DFT results

- gaseous B(NH2)(NHtBu)2, name: aminobis(tert-butylamino)borane: ωB97X-D3(BJ) r(B-N) (center to ligand) 1.438 Å, min ∠N-B-N 117 °, θ_max(N–B–N) 122 °